Calculations on trigonal diphosphorus triselenide (P$_{2}$Se$_{3}$) in P$\bar{3}$m1 (with the lattice vectors of As$_{2}$Se$_{3}$) with r2SCAN+D3(BJ) yield a shear modulus (Hill average) of 16.52 GPa, a Young's modulus (Hill average) of 38.40 GPa, an elastic constant C11 of 97.35 GPa, an elastic constant C12 of 16.02 GPa and an elastic constant C13 of 1.62 GPa. With MACE-MPA-0 (machine-learned potential), we obtain for trigonal HfSrN$_{2}$O$_{8}$ in P$\bar{3}$ a shear modulus (Hill average) of 20.88 GPa, a Young's modulus (Hill average) of 55.58 GPa, an elastic constant C11 of 107.2 GPa, an elastic constant C12 of 28.82 GPa, an elastic constant C13 of 35.22 GPa and an elastic constant C33 of 82.03 GPa. Calculations on tetragonal FeNaP in P4/nmm with MACE-MPA-0 (machine-learned potential) yield a shear modulus (Hill average) of 40.59 GPa, a Young's modulus (Hill average) of 92.56 GPa, an elastic constant C11 of 140.9 GPa, an elastic constant C12 of 33.76 GPa, an elastic constant C13 of 19.41 GPa and an elastic constant C33 of 38.13 GPa. Calculations on tetragonal GaZnFe$_{2}$ in I4/mmm with PET-OMat-S (machine-learned potential) yield a shear modulus (Hill average) of 37.52 GPa, a Young's modulus (Hill average) of 101.5 GPa and a Poisson's ratio (Hill average) of 0.353. With MACE-MPA-0 (machine-learned potential), we obtain for tetragonal In$_{2}$AuCu$_{2}$Co in P$\bar{4}$m2 a shear modulus (Hill average) of 20.60 GPa, a Young's modulus (Hill average) of 57.41 GPa, an elastic constant C11 of 105.4 GPa, an elastic constant C12 of 79.26 GPa, an elastic constant C13 of 71.41 GPa and an elastic constant C33 of 162.4 GPa. With PET-MAD-S 1.6 (machine-learned potential), we obtain for hexagonal GaAgZr in P$\bar{6}$2m a shear modulus (Hill average) of 34.08 GPa, a Young's modulus (Hill average) of 93.20 GPa, an elastic constant C11 of 157.9 GPa, an elastic constant C12 of 86.29 GPa, an elastic constant C13 of 108.7 GPa and an elastic constant C33 of 131.0 GPa. Calculations on orthorhombic TiSTe in I2$_{1}$2$_{1}$2$_{1}$ with MACE-MPA-0 (machine-learned potential) yield a shear modulus (Hill average) of 8.05 GPa, a Young's modulus (Hill average) of 20.21 GPa, a Poisson's ratio (Hill average) of 0.256, a longitudinal speed of sound in a polycrystal of 2.625 km/s, a transverse speed of sound in a polycrystal of 1.502 km/s and an elastic Debye temperature of 156.2 K. Calculations on tetragonal ordered Mg$_{0.5}$Hg$_{0.5}$PbAs$_{2}$ in I$\bar{4}$ with MACE-MPA-0 (machine-learned potential) yield a shear modulus (Hill average) of 9.18 GPa, a Young's modulus (Hill average) of 25.73 GPa, an elastic constant C11 of 49.58 GPa, an elastic constant C12 of 38.39 GPa, an elastic constant C13 of 40.31 GPa and an elastic constant C33 of 57.08 GPa. Calculations on Ag2CdSiS2Se2 in C2 with PET-OMat-S (machine-learned potential) yield a shear modulus (Hill average) of 15.65 GPa, a Young's modulus (Hill average) of 42.56 GPa, a Poisson's ratio (Hill average) of 0.359, a longitudinal speed of sound in a polycrystal of 3.817 km/s, a transverse speed of sound in a polycrystal of 1.788 km/s and an elastic Debye temperature of 206.3 K. With CHGNet 0.3.0 (machine-learned potential), we obtain for triclinic NbMn$_{2}$CoO$_{6}$ in P1 a shear modulus (Hill average) of 30.60 GPa, a Young's modulus (Hill average) of 83.50 GPa, a Poisson's ratio (Hill average) of 0.364, a longitudinal speed of sound in a polycrystal of 5.275 km/s, a transverse speed of sound in a polycrystal of 2.438 km/s and an elastic Debye temperature of 361.9 K. Calculations on hexagonal AlInO$_{3}$ in P6$_{3}$/mmc with DFT (PBEsol) yield a shear modulus (Hill average) of 91.25 GPa, a Young's modulus (Hill average) of 237.1 GPa, an elastic constant C11 of 298.6 GPa, an elastic constant C12 of 151.7 GPa and an elastic constant C13 of 138.7 GPa. Calculations on trigonal Ca$_{3}$Al$_{3}$Si$_{2}$NbO$_{14}$ in P321 with r2SCAN meta-GGA yield a shear modulus (Hill average) of 51.12 GPa, a Young's modulus (Hill average) of 133.3 GPa, an elastic constant C11 of 163.2 GPa, an elastic constant C12 of 74.41 GPa and an elastic constant C13 of 80.49 GPa. With CHGNet 0.3.0 (machine-learned potential), we obtain for cubic FeCaSrGeO$_{6}$ in F$\bar{4}$3m a shear modulus (Hill average) of 52.47 GPa, a Young's modulus (Hill average) of 140.5 GPa, an elastic constant C11 of 203.2 GPa, an elastic constant C12 of 117.0 GPa, an elastic constant C44 of 59.83 GPa and a Poisson's ratio (Hill average) of 0.339. With PET-MAD-S 1.6 (machine-learned potential), we obtain for rhombohedral Al$_{2}$Ta$_{3}$S$_{6}$ in R32 a shear modulus (Hill average) of 47.55 GPa, a Young's modulus (Hill average) of 115.5 GPa, an elastic constant C11 of 177.1 GPa, an elastic constant C12 of 45.26 GPa, an elastic constant C13 of 17.91 GPa and an elastic constant C33 of 112.8 GPa. With PBEsol+D3(BJ), we obtain for RbMgAuTe2 in I-4m2 (remark: doubtful: the cell is unstable against strain in DFT) a shear modulus (Hill average) of 14.24 GPa, a Young's modulus (Hill average) of 37.70 GPa, an elastic constant C11 of 68.48 GPa, an elastic constant C12 of 18.72 GPa, an elastic constant C13 of 22.34 GPa and an elastic constant C33 of 57.39 GPa. With MACE-MPA-0 (machine-learned potential), we obtain for Ba2PtCoSb2 in P-6m2 a shear modulus (Hill average) of 20.61 GPa, a Young's modulus (Hill average) of 54.13 GPa, an elastic constant C11 of 92.74 GPa, an elastic constant C12 of 61.63 GPa, an elastic constant C13 of 19.58 GPa and an elastic constant C33 of 68.46 GPa. With PET-MAD-S 1.6 (machine-learned potential), we obtain for Ag2CuAl5 in Cmmm a shear modulus (Hill average) of 30.53 GPa, a Young's modulus (Hill average) of 82.81 GPa, a Poisson's ratio (Hill average) of 0.356, a longitudinal speed of sound in a polycrystal of 4.969 km/s, a transverse speed of sound in a polycrystal of 2.348 km/s and an elastic Debye temperature of 315.3 K. Calculations on tetragonal In$_{3}$AuTi$_{4}$ in P4/mmm with SevenNet-l3i5 (machine-learned potential) yield a shear modulus (Hill average) of 28.50 GPa, a Young's modulus (Hill average) of 78.46 GPa, an elastic constant C11 of 130.7 GPa, an elastic constant C12 of 76.00 GPa, an elastic constant C13 of 100.4 GPa and an elastic constant C33 of 158.4 GPa. With DFT (PBEsol), we obtain for In4AlAs4Sb in Imm2 a shear modulus (Hill average) of 26.23 GPa, a Young's modulus (Hill average) of 67.92 GPa, a Poisson's ratio (Hill average) of 0.295, a Vickers hardness (empirical estimate) of 3.960 GPa, a longitudinal speed of sound in a polycrystal of 4.111 km/s and a transverse speed of sound in a polycrystal of 2.217 km/s. With PET-OMat-S (machine-learned potential), we obtain for orthorhombic GaCd$_{3}$Pt$_{10}$Y$_{2}$ in Amm2 a shear modulus (Hill average) of 50.36 GPa, a Young's modulus (Hill average) of 136.3 GPa, a Poisson's ratio (Hill average) of 0.353, a longitudinal speed of sound in a polycrystal of 3.824 km/s, a transverse speed of sound in a polycrystal of 1.821 km/s and an elastic Debye temperature of 235.7 K. With Stillinger-Weber (force field), we obtain for orthorhombic ordered Zn$_{0.75}$Hg$_{0.25}$Se$_{0.5}$Te$_{0.5}$ in Amm2 a shear modulus (Hill average) of 25.54 GPa, a Young's modulus (Hill average) of 67.52 GPa, a Poisson's ratio (Hill average) of 0.322, a longitudinal speed of sound in a polycrystal of 3.938 km/s, a transverse speed of sound in a polycrystal of 2.018 km/s and an elastic Debye temperature of 224.9 K. With r2SCAN+D3(BJ), we obtain for triclinic C$_{4}$H$_{20}$B$_{4}$Br$_{2}$N$_{2}$O$_{6}$ in P$\bar{1}$ (at a pressure of 3 GPa) a shear modulus (Hill average) of 10.73 GPa, a Young's modulus (Hill average) of 28.95 GPa and a Poisson's ratio (Hill average) of 0.349. Calculations on orthorhombic IrSbTe in Pmn2$_{1}$ (with the lattice vectors of IrAsTe) with MACE-MPA-0 (machine-learned potential) yield a shear modulus (Hill average) of 75.52 GPa, a Young's modulus (Hill average) of 202.4 GPa, a Poisson's ratio (Hill average) of 0.340, a longitudinal speed of sound in a polycrystal of 5.186 km/s, a transverse speed of sound in a polycrystal of 2.551 km/s and an elastic Debye temperature of 308.8 K. Calculations on orthorhombic SnGe$_{2}$ in C222$_{1}$ with r2SCAN meta-GGA yield a shear modulus (Hill average) of 40.81 GPa, a Young's modulus (Hill average) of 96.47 GPa, a Poisson's ratio (Hill average) of 0.182, a Vickers hardness (empirical estimate) of 6.162 GPa and a longitudinal speed of sound in a polycrystal of 4.170 km/s. Calculations on orthorhombic HgLi$_{2}$SiS$_{2}$Se$_{2}$ in Fmm2 with PET-OMat-S+D3(BJ) (machine-learned potential) yield a shear modulus (Hill average) of 16.77 GPa, a Young's modulus (Hill average) of 44.39 GPa, a Poisson's ratio (Hill average) of 0.323, a longitudinal speed of sound in a polycrystal of 3.794 km/s, a transverse speed of sound in a polycrystal of 1.939 km/s and an elastic Debye temperature of 232.2 K. With PET-OMat-S (machine-learned potential), we obtain for orthorhombic AlCu$_{2}$Co$_{2}$Ti$_{3}$ in Pmm2 a shear modulus (Hill average) of 41.55 GPa, a Young's modulus (Hill average) of 112.8 GPa, a Poisson's ratio (Hill average) of 0.357, a longitudinal speed of sound in a polycrystal of 5.436 km/s, a transverse speed of sound in a polycrystal of 2.564 km/s and an elastic Debye temperature of 359.5 K. Calculations on hexagonal Zn$_{3}$Ni$_{2}$Zr in P6/mmm with PET-OMat-S (machine-learned potential) yield a shear modulus (Hill average) of 64.87 GPa, a Young's modulus (Hill average) of 167.4 GPa, an elastic constant C11 of 215.2 GPa, an elastic constant C12 of 93.22 GPa, an elastic constant C13 of 83.68 GPa and an elastic constant C33 of 243.8 GPa. Calculations on Pt3Ag5 in R-3m with PET-MAD-S 1.6 (machine-learned potential) yield a shear modulus (Hill average) of 40.85 GPa, a Young's modulus (Hill average) of 111.4 GPa, an elastic constant C11 of 226.7 GPa, an elastic constant C12 of 113.4 GPa, an elastic constant C13 of 89.17 GPa and an elastic constant C33 of 196.3 GPa. With PET-MAD-S 1.6 (machine-learned potential), we obtain for WO3 in R-3c (on the lattice of TeO3) a shear modulus (Hill average) of 88.44 GPa, a Young's modulus (Hill average) of 197.6 GPa, an elastic constant C11 of 192.8 GPa, an elastic constant C12 of -40.24 GPa, an elastic constant C13 of 72.72 GPa and an elastic constant C33 of 266.6 GPa. With DFT (PBEsol), we obtain for CsRbAgBi in Ama2 a shear modulus (Hill average) of 5.66 GPa, a Young's modulus (Hill average) of 15.01 GPa, an energy relative to the P21/m structure of 5.55 meV/atom, a Poisson's ratio (Hill average) of 0.326 and a longitudinal speed of sound in a polycrystal of 1.997 km/s. With MACE-MPA-0 (machine-learned potential), we obtain for orthorhombic WTaC$_{2}$ in Imm2 a shear modulus (Hill average) of 172.2 GPa, a Young's modulus (Hill average) of 451.6 GPa, a Poisson's ratio (Hill average) of 0.311, a longitudinal speed of sound in a polycrystal of 6.505 km/s, a transverse speed of sound in a polycrystal of 3.405 km/s and an elastic Debye temperature of 511.9 K. Calculations on trigonal Al$_{6}$P$_{2}$AsSb$_{3}$ in P3m1 with DFT (PBEsol) yield a shear modulus (Hill average) of 32.94 GPa, a Young's modulus (Hill average) of 84.38 GPa, an elastic constant C11 of 111.7 GPa, an elastic constant C12 of 43.07 GPa and an elastic constant C13 of 33.45 GPa.